compound & space group & theory & remark & result \\
\hline
ZnSbS₃ & C2/m & optB86b-vdW & doubtful: the gap is so narrow that the bands may be inverted & hole mass (harmonic mean over directions) 0.654 m_e \\
Ga₂Mg₂Se₅ & P3̄m1 & LDA & - & hole mass (harmonic mean over directions) 0.357 m_e \\
Li6Au2IBr3 & C2 & PBEsol & - & hole mass (harmonic mean over directions) 0.658 m_e \\
CaGeS₂ & Pm & PBEsol & doubtful & hole mass (harmonic mean over directions) 0.214 m_e \\
ordered AlAs₀.₆Sb₀.₄ & R3m & PBEsol & - & hole mass (harmonic mean over directions) 0.217 m_e \\
SnBa₂O₄ & Pbam & PBEsol & - & hole mass (harmonic mean over directions) 1.479 m_e; shear modulus (Hill average) 37.19 GPa; Young's modulus (Hill average) 99.14 GPa; Poisson's ratio (Hill average) 0.333; longitudinal speed of sound in a polycrystal 4.762 km/s \\
Cs2Ag2HfSe3S & P1 & EV93 & doubtful & hole mass (harmonic mean over directions) 0.914 m_e \\
Y2Na2S2TeSe & Amm2 & PBEsol & - & hole mass (harmonic mean over directions) 0.331 m_e; shear modulus (Hill average) 32.20 GPa; Young's modulus (Hill average) 80.74 GPa; highest zone-centre vibration of the computed cell 297.5 cm⁻¹; energy of mixing from YNaSSe and YNaSTe in the Cmmm structure 2.019 meV/atom; Poisson's ratio (Hill average) 0.254 \\